Computed values

Compound & Theory & Remark & Stretched Hf-N bond length in the TS geometry (bond breaking) [angstrom] & Magnitude of the TS imaginary frequency with the slab atoms held fixed [cm-1] & Total net Bader charge of the adsorbed species in the TS geometry [e] & Change in forward activation energy on including zero-point energy [eV] \\
\hline
reaction HfCp2N* → HfCp2* + N* on Hf/N-terminated HfN(100) & rev-vdW-DF2 & the barrier may be far too high, as the path may not begin at the reactant's lowest pose & 3.05 & 37 & -1.18 & 0.08 \\